crystal, space group, theory, remark, mixing enthalpy with respect to P-62m NbRuSi and P-62m NbCoSi [meV per atom]
Nb3Co2RuSi3, "Amm2, #38", mBEEF, doubtful: it includes the strain energy of another functional's geometry, -3.097